Simulation summary

Formula & Symmetry & Case & Method & Surface energy σ [J m⁻²] \\
\hline
CaNbO$_3$ & Pnma, No. 62 & (120) face & r2SCAN & 1.46 \\